Computed values

PbCuVO4(OH) (Pnma) by r²SCAN → elastic constant (C11) 100 GPa, elastic constant (C12) 56.6 GPa, elastic constant (C13) 50.5 GPa, elastic constant (C22) 120 GPa, elastic constant (C23) 63.7 GPa, elastic constant (C33) 194 GPa